{"formula": "amorphous indium zinc oxide with an atomic In:Zn ratio of 1:2", "case": "Zn atom (bonded to 4 O; 3.54 Å from the defect) at an O vacancy holding two H (charge 0; as two H on metals; the missing O was bonded to 1 In and 3 Zn; nearest metals Zn at 1.9 Å, Zn at 2.0 Å, In at 2.1 Å, Zn at 2.7 Å and Zn at 2.9 Å)", "xc": "HSE06 on r2SCAN geometries", "remark": "such values missed their lab check; a learned potential made the glass", "⁶⁷Zn C_Q [MHz]": 34.2}